A free-standing 2D crystal of Sc₂Ge₂S₅ was studied in DFT-LDA, where its electron affinity equals 5.14 eV.
Ti₄NiP (space group P4/mcc, #124) was studied in PET-OMat-S (machine-learned potential), where its softest optical mode frequency at q = 0 (negative if unstable) equals 137.6 cm-1.
xenotime YPO₄ (space group I4₁/amd, #141) (using the LuPO₄ cell parameters) was studied in HSE06@PBE, where its calculated smallest valence-to-conduction band gap at the same k-point equals 8.386 eV. Measurements on unstrained YPO4 (I41/amd) find a band gap of 8.1 eV.
Within DFT-LDA, ordered MoSe₀.₂₅Te₁.₇₅ (space group Pm, #6) (remark: doubtful) is found to have an electron effective mass m* of 0.54 m0.
ordered CuIn₀.₅Al₀.₅S₂ (space group I-4, #82) (-2% isotropic strain within the (001) plane) was studied in DFT (PBE), where its perpendicular strain ε_⊥ along the (001) normal equals 2.474 %.
Within r2SCAN meta-GGA, ScBa₂NbO₆ (space group P4/mmm, #123) is found to have an enthalpy of formation of -3.37 eV/atom.
Within DFT (PBE), MgO (space group Fm-3m, #225) (+2.4% isotropic strain within the (001) plane) is found to have an electron effective mass m* of 0.34 m0.
SrCuZnGe₂ (space group I-4m2, #119) (+0.75% isotropic strain within the (001) plane) was studied in DFT (PBEsol) (remark: doubtful), where its avg. in-plane stress (+ = tension) equals 1.116 GPa.
Ba2PtAuAs2 (space group P-6m2) (-0.75% biaxial strain in the (11-20) plane) was studied in DFT (PBE), where its volume equals 27.1 Å³ per atom.
GdRu2 (space group Fd-3m) (+2.4% biaxial strain in the (001) plane) was studied in LAK (remark: doubtful), where its density of states N(E) averaged over approximately E_F ± 0.2 eV equals 0.703 states/eV per atom, its spin polarization around the Fermi energy equals 33.34 % and its highest spin moment of any atom equals 6.938 μ_B.
Within DFT-LDA, alpha-quartz GeO₂ (space group P3₂21, #154) is found to have a length of lattice vector a of 4.877 Å, a c lattice constant of 5.641 Å and a ρ of 4.486 g/cm3. As measured, it has a = 4.982, c = 5.659 Å (hexagonal) and a density of 4.25 g/cm³ (hexagonal, 298 K).
InAl₂AsBi₂ (space group Cm, #8) (using the InAl₂AsSb₂ cell parameters) was studied in PET-MAD-S 1.6 (machine-learned potential), where its softest optical mode frequency at q = 0 (negative if unstable) equals 36.42 cm-1.
Within DFT (PBEsol), In₄N₃Cl₃ (space group Cm, #8) (-0.5% isotropic strain within the (001) plane) is found to have an E_strained − E_unstrained of 0.289 meV atom⁻¹ and an avg. in-plane stress (+ = tension) of -0.398 GPa.
Within DFT (PBE), PdFe (space group Pm-3m) (remark: not the ground state) is found to have an enthalpy of formation of 0.05 eV/atom.
Within r2SCAN+D3(BJ), WSTe (space group Pm, #6) (ε_[010] = -3%, uniaxial) is found to have a longest W bond length in the first coordination shell of 2.905 Å and a mean strain normal to the load axis of 0.903 %.
ThPt₃ (space group Pm-3m, #221) was studied in r2SCAN meta-GGA (remark: without LO-TO splitting), where its ω_max(Γ) equals 139 cm-1.
HfMo (space group Cmmm) was studied in DFT (PBE), where its density of states N(E) averaged over approximately E_F ± 0.2 eV equals 1.090 states/eV per atom and its average Fermi velocity equals 5.201 10⁵ m/s.
Ga3AlO6 (space group Cm) was studied in DFT (PBEsol), where its enthalpy of formation equals -2.26 eV/atom.
In₂GaP₂As (space group P3m1, #156) was studied in DFT (PBEsol), where its VRH shear modulus G equals 34.92 GPa, its E_VRH equals 89.24 GPa, its stiffness matrix element C11 equals 119.4 GPa, its stiffness matrix element C12 equals 43.20 GPa and its stiffness matrix element C13 equals 36.39 GPa.
ordered In₀.₅Al₀.₅P₀.₅As₀.₅ (space group P3m1, #156) was studied in RPBE, where its enthalpy of formation equals -0.34 eV/atom.
Within DFT (PBEsol), ordered Ge₀.₆₂₅Si₀.₃₇₅ (space group P3m1, #156) (ε_[1-100] = +3.6%, uniaxial) is found to have a volume of 22.1 Å³ per atom.
Within PBE+D3, AuSbSSe (space group R3m, #160) (under 1 GPa pressure) is found to have an electron effective mass m* of 0.24 m0.
ordered Ge₂.₅Si₀.₅N₄ (space group I-4, #82) (+2.25% shear, axes [100] and [001]) was studied in r2SCAN meta-GGA, where its E_strained − E_unstrained equals 2.973 meV atom⁻¹ and its shear stress component equals 3.861 GPa.
ordered Mg₀.₅Zn₀.₅O (space group R-3m, #166) was studied in MACE-MPA-0 (machine-learned potential), where its compression modulus equals 161 GPa.